Task: estimate the r²SCAN result for the P_Si substitutional defect at the (101) twin boundary in MnP-type NiSi (one segregated atom for every 1.01 nm² of boundary) (remark: not checked against measurements).
Answer: minimum segregation energy over all sites, relative to a substitutional site in bulk NiSi (negative if bound) -0.20 eV

Q: What does RPBE give for S substituting for Ni at the coincidence interface of Pnma NiSi(010) with Ta-terminated WC-type TaN(0001) (areal solute density 1/1.42 nm⁻², commensurate 5:19 surface cells, θ = 7.4°, ε(TaN) = 3.5%, -3%) (remark: not checked against measurements; an idealized interface, with no sites tried inside the TaN)?
A: The minimum segregation energy over all sites, relative to a substitutional site in bulk NiSi (negative if bound) is -2.47 eV.